DFT results

- cesium potassium magnesium selenide CsKMgSe2 [P-4m2, tetragonal], at 4.5 GPa: PBEsol calculated smallest direct gap 2.111 eV
- molybdenum rhenium sulfide MoReS4, 2D sheet: PW91 density of states within about 0.2 eV of the Fermi level 0.564 states/eV per atom